[r2SCAN] Ca₅Mg₃ in #65: nearest neighbours (Ca–Mg) = 3.42 Å, nearest neighbours (Ca–Ca) = 3.55 Å
[r²SCAN+U] VP₄O₁₂ in #15: nearest neighbours (P–O) = 1.44 Å, nearest neighbours (V–O) = 1.85 Å
[r²SCAN+rVV10] C₁₀H₁₂CuN₄O₆S₂ in #2: nearest neighbours (O–H) = 0.98 Å, nearest neighbours (N–H) = 1.01 Å, nearest neighbours (C–H) = 1.08 Å, nearest neighbours (C–O) = 1.24 Å, nearest neighbours (C–N) = 1.33 Å, nearest neighbours (C–C) = 1.35 Å
[r2SCAN] Y₃Rh₃Ga₈ in #71: nearest neighbours (Rh–Ga) = 2.53 Å, nearest neighbours (Y–Rh) = 2.97 Å, nearest neighbours (Y–Ga) = 3.03 Å